Simulation summary

Within DFT (r2SCAN), a Zn atom (bonded to 4 O at 1.93 to 2.18 Å) in amorphous InGaZnO₄ quenched at 270 K/ps (defect-free, quenched sample 4) (remark: such values missed their lab check; a learned potential made the glass) is found to have a quadrupole coupling C_Q of ⁶⁷Zn of 25.9 MHz and a field-gradient asymmetry η of 0.48.
An N atom (in C6H18HfN3; bonded to 2 C and Hf) of the adsorbed product of the step Hf(NMe2)4 → Hf(NMe2)3* + NMe2* on bare W(110) slab (coverage 0.88 per nm²) was studied in r2SCAN ΔSCF on r2SCAN+rVV10 geometries (remark: its lab check passed, but had no case like this; the product may have lower forms; the hole is probably overscreened in this small cell; a charge-transfer final state, so the main line may lie higher), where its core-level N 1s binding energy (from the Fermi level, calibrated to one measured line) equals 398.12 eV.
gaseous VH⁺ (quartet, cation of: vanadium monohydride) was studied in ωB97X-D3(BJ), where its zero-point energy equals 0.114 eV and its harmonic wavenumber equals 1842 cm-1.
Within one-shot HSE06 on r2SCAN+rVV10 orbitals and geometries, a free-standing wurtzite (P6_3mc) GaN(10-10) slab with 6 cation layers (2×1 cell, with 2 H2O taken up on each face per 33 Å² cell) (remark: not checked against measurements; sensitive to the arrangement of H; the k-mesh can miss a band edge) is found to have an electron affinity (from the bulk band edge, mean of both faces) of 3.82 eV.
Within r2SCAN+rVV10 on rescaled rev-vdW-DF2 geometries, B in place of one Al atom 2.3 Å below the Al-terminated θ-CuAl2(001) surface (B relaxes off the site) (remark: the same calculation in rev-vdW-DF2 missed its lab check on pure metals; metastable, as a structure with a displaced host atom lies lower; reference state: run without spin, though it may be magnetic) is found to have a segregation energy (from the like site 4.7 Å deep, negative if this site is favored) of 0.15 eV.
Within r2SCAN+rVV10, TiCl₄ adsorbed on the bare (0001) facet of Ru (coverage 0.99 per nm², intact) (remark: this method missed its lab check) is found to have an adsorption energy (negative if bound) of -3.53 eV.
the gas-phase ion-pair formation e⁻ + AlMe(NEtMe) → AlMe⁺ + NEtMe⁻ + e⁻ was studied in ωB97M-V//ωB97X-D3(BJ) (remark: not checked against measurements), where its thermochemical threshold energy at 0 K equals 9.35 eV.
Within transition-state theory on rev-vdW-DF2//r2SCAN+rVV10, the reaction [C5H9O2]* + Hf(NMe2)4 → NMe2* + [C5H9O2]Hf(NMe2)3 (Hf(NMe2)4 = tetrakis(dimethylamido)hafnium) at a full inhibitor layer of pivalic acid (bound by tBuCOOH + NH2* → C5H9O2* + NH3; 3.4 per nm²), less one molecule per cell, on amorphous Si₃N₄ film surface with NH₂ and NH site densities of 4.3 and 4.3 nm⁻², respectively (1.16 nm² cell, gas at 10 Pa) (remark: not checked against measurements; from a constrained structure, not a true saddle; its edge-sharing tetrahedra may be unusually reactive; one patch of a glass that a learned potential made; the final products' energy is unknown; the slab has a lower form; with estimated vibrations) is found to have a log10 of the net rate per site in s⁻¹, ignoring competing reactions (150 °C) of -44.5, a log10 of the net rate per site in s⁻¹, ignoring competing reactions (250 °C) of -37.3 and a log10 of the net rate per site in s⁻¹, ignoring competing reactions (350 °C) of -32.4.